{"compound": "LaCuS2", "space_group": "Pnma, #62", "method": "DFT (r2SCAN)", "shortest Cu–S bond length [Å]": 2.30, "shortest La–S bond length [Å]": 2.81}
{"compound": "Rb2BiTe2", "space_group": "Cmc2_1, #36", "method": "r2SCAN+rVV10", "shortest Bi–Te bond length [Å]": 3.11, "shortest Rb–Te bond length [Å]": 3.56}
{"compound": "Li3GaAs2", "space_group": "Ibam", "method": "DFT (r2SCAN)", "shortest Ga–As bond length [Å]": 2.51, "shortest Li–As bond length [Å]": 2.60}
{"compound": "Zr2BBi", "space_group": "P6_3/mmc, #194", "method": "DFT (r2SCAN)", "shortest Zr–B bond length [Å]": 2.41, "shortest Zr–Bi bond length [Å]": 3.13}
{"compound": "CuPdCl6", "space_group": "C2/m, #12", "method": "r2SCAN+rVV10", "shortest Cu–Cl bond length [Å]": 2.29, "shortest Pd–Cl bond length [Å]": 2.33}
{"compound": "Mg14TiCu", "space_group": "Amm2", "method": "DFT (r2SCAN)", "shortest Mg–Cu bond length [Å]": 2.92, "nearest-neighbour spacing d(Mg–Mg) [Å]": 2.96, "shortest Mg–Ti bond length [Å]": 3.00}
{"compound": "Cs2CaPu3O12", "space_group": "P-1, #2", "method": "DFT (r2SCAN)", "shortest Pu–O bond length [Å]": 1.84, "shortest Ca–O bond length [Å]": 2.32, "shortest Cs–O bond length [Å]": 3.33}
{"compound": "Hf3V8W", "space_group": "P3m1, #156", "method": "DFT (r2SCAN)", "nearest-neighbour spacing d(V–V) [Å]": 2.49, "shortest V–W bond length [Å]": 2.87, "shortest Hf–V bond length [Å]": 2.88}
{"compound": "antiperovskite Li3HSe", "method": "DFT (r2SCAN)", "shortest Li–H bond length [Å]": 1.97, "shortest Li–Se bond length [Å]": 2.78}
{"compound": "Y7PdBr12", "space_group": "R-3, #148", "method": "r2SCAN+rVV10", "shortest Y–Pd bond length [Å]": 2.68, "shortest Y–Br bond length [Å]": 2.86}
{"compound": "K2NaIrH6", "space_group": "Fm-3m, #225", "method": "DFT (r2SCAN)", "shortest Ir–H bond length [Å]": 1.68, "shortest Na–H bond length [Å]": 2.33, "shortest K–H bond length [Å]": 2.85}
{"compound": "Rb3SmTm2Te6", "space_group": "C2/m", "method": "r2SCAN+rVV10", "shortest Tm–Te bond length [Å]": 3.06, "shortest Sm–Te bond length [Å]": 3.14, "shortest Rb–Te bond length [Å]": 3.57}
{"compound": "Ba2Cu3AuAs4", "space_group": "P-4m2", "method": "DFT (r2SCAN)", "shortest Cu–As bond length [Å]": 2.53, "shortest Au–As bond length [Å]": 2.65, "shortest Ba–As bond length [Å]": 3.39}
{"compound": "Mn2TaSi", "space_group": "Fm-3m, #225", "method": "DFT (r2SCAN)", "shortest Mn–Si bond length [Å]": 2.52, "shortest Mn–Ta bond length [Å]": 2.52}
{"compound": "Ca3YHf2As6", "space_group": "C2/m, #12", "method": "DFT (r2SCAN)", "shortest Hf–As bond length [Å]": 2.74, "shortest Y–As bond length [Å]": 2.86, "shortest Ca–As bond length [Å]": 2.90}
{"compound": "ScZr4Pt5Sn5", "space_group": "R3m", "method": "DFT (r2SCAN)", "shortest Pt–Sn bond length [Å]": 2.74, "shortest Zr–Pt bond length [Å]": 2.74, "shortest Sc–Pt bond length [Å]": 2.76}
{"compound": "TiAlGe", "space_group": "P4/nmm", "method": "DFT (r2SCAN)", "shortest Al–Ge bond length [Å]": 2.51, "shortest Ti–Ge bond length [Å]": 2.71}
{"compound": "Na4CuAgP2", "space_group": "C2/m, #12", "method": "DFT (r2SCAN)", "shortest Cu–P bond length [Å]": 2.23, "shortest Ag–P bond length [Å]": 2.43, "shortest Na–P bond length [Å]": 2.95}
{"compound": "Y8PSe3S4", "space_group": "R-3m, #166", "method": "DFT (r2SCAN)", "shortest Y–S bond length [Å]": 2.73, "shortest Y–P bond length [Å]": 2.76, "shortest Y–Se bond length [Å]": 2.90}
{"compound": "Mg4TiPd5", "space_group": "P4/mmm", "method": "DFT (r2SCAN)", "shortest Mg–Pd bond length [Å]": 2.73, "shortest Ti–Pd bond length [Å]": 2.73}
{"compound": "CaScPd2As2", "space_group": "P6_3/mmc, #194", "method": "DFT (r2SCAN)", "shortest Pd–As bond length [Å]": 2.51, "shortest Sc–Pd bond length [Å]": 2.83, "shortest Ca–As bond length [Å]": 3.13}
{"compound": "NaAuO", "space_group": "I4/mmm", "method": "DFT (r2SCAN)", "shortest Au–O bond length [Å]": 2.04, "shortest Na–O bond length [Å]": 2.35}
{"compound": "Sr4Ag2O", "space_group": "I4/mmm, #139", "method": "DFT (r2SCAN)", "shortest Sr–O bond length [Å]": 2.50, "shortest Sr–Ag bond length [Å]": 3.22}
{"compound": "CoGaRhS4", "space_group": "P4122", "method": "DFT (r2SCAN)", "shortest Co–S bond length [Å]": 2.30, "shortest Ga–S bond length [Å]": 2.33, "shortest Rh–S bond length [Å]": 2.37}
{"compound": "YScNi2Bi2", "space_group": "Pm", "method": "DFT (r2SCAN)", "shortest Ni–Bi bond length [Å]": 2.65, "shortest Sc–Ni bond length [Å]": 2.66, "shortest Y–Ni bond length [Å]": 2.74}
{"compound": "BaAgHgF6", "space_group": "P1", "method": "DFT (r2SCAN)", "shortest Ag–F bond length [Å]": 2.07, "shortest Hg–F bond length [Å]": 2.14, "shortest Ba–F bond length [Å]": 2.58}
{"compound": "RbGdZnS3", "space_group": "Cmcm", "method": "r2SCAN+rVV10", "shortest Zn–S bond length [Å]": 2.30, "shortest Gd–S bond length [Å]": 2.76, "shortest Rb–S bond length [Å]": 3.34}
{"compound": "NbTe2I2", "space_group": "C2/m, #12", "method": "r2SCAN+rVV10", "nearest-neighbour spacing d(Te–Te) [Å]": 2.65, "shortest Nb–Te bond length [Å]": 2.82, "shortest Nb–I bond length [Å]": 3.00}
{"compound": "Ta12Sn3As", "space_group": "Pmmm", "method": "DFT (r2SCAN)", "nearest-neighbour spacing d(Ta–Ta) [Å]": 2.59, "shortest Ta–As bond length [Å]": 2.87, "shortest Ta–Sn bond length [Å]": 2.93}
{"compound": "CsSb2F7", "space_group": "C2/c, #15", "method": "DFT (r2SCAN)", "shortest Sb–F bond length [Å]": 1.94, "shortest Cs–F bond length [Å]": 3.02}
{"compound": "Sc4FePd3", "space_group": "P4/mmm", "method": "DFT (r2SCAN)", "shortest Sc–Fe bond length [Å]": 2.79, "shortest Sc–Pd bond length [Å]": 2.81}
{"compound": "vacancy-ordered double perovskite Cs2TiBr6", "method": "r2SCAN+rVV10", "shortest Ti–Br bond length [Å]": 2.52, "shortest Cs–Br bond length [Å]": 3.76}